First-principles data

When a vacancy on the Ga sublattice next to P-site Te in cubic gallium phosphide (charge +1, spin 3/2, about C3v symmetry, nucleus: P with 4 Ga at 2.36 Å, 3.79 Å from the atom with the most spin, mean of 6 alike) is calculated with DD-PBE0 on HSE06 geometries (remark: the ground state is unsure; the isotropic part lacks core polarization), the isotropic hfcc a(³¹P) is 9.03 MHz and the b(³¹P) (A∥ = a + 2b) is 6.63 MHz.